{"compound": "SrCaCuF6", "space_group": "P-31c", "method": "r²SCAN", "total magnetic moment per atom [μB per atom]": 0.11}